Calculated properties

NbI₃ (#12)
functional: r2SCAN+rVV10
energy above the hull (EAH): 39 meV/atom
cohesion energy: 3.38 eV atom⁻¹
calculated density: 5.41 g/cm^3
spin-orbit-corrected formation energy per atom: -0.577 eV atom⁻¹

ZnCuPdNi (#216)
functional: r²SCAN
spectral reflectance R(λ) at 450 nm: 57 %
spectral reflectance R(λ) at 550 nm: 62 %
spectral reflectance R(λ) at 633 nm: 64 %
spectral reflectance R(λ) at 650 nm: 64 %

OsKCl₂F₆ (#59)
functional: HSE06
calculated band gap: 3.7 eV

Pt₂ErSi₂ (#129)
functional: r²SCAN
(ρλ)_max (worst transport axis): 19.2 ×10⁻¹⁶ Ω m²

ThSrK₂S₄ (#10)
functional: r2SCAN+rVV10
shear modulus G: 25.1 GPa
E-modulus: 62.5 GPa
Poisson's ratio: 0.24
calculated density: 3.84 g/cm^3
inverse volume compressibility: 40.1 GPa
universal anisotropic index: 0.44

NiZr₄ (#12)
functional: r²SCAN
average Bader charge of Zr: 0.40 e
average Bader charge of Ni: -1.61 e

MoVNbTa (#44)
functional: r²SCAN
elastic stiffness C44: 93.4 GPa
elastic stiffness C55: 49.8 GPa
elastic stiffness C66: 25.0 GPa

ZrHfS (#12)
functional: r²SCAN
free-carrier plasma energy without interband screening: 3.22 eV
lowest bare plasma energy over all polarisations: 2.73 eV
energy of the lowest plasmon mode: 19.66 eV
absorptance averaged over the solar spectrum in the opaque limit: 47 %
visible light transmittance of a 10 nm film: 23 %
width of the hyperbolic frequency range: 0.00 eV